First-principles data

SnTeSe (P21/m), (100) surface / r2SCAN+rVV10 (remark: perhaps lowered by a distortion) / specific surface energy: 0.27 J/m^2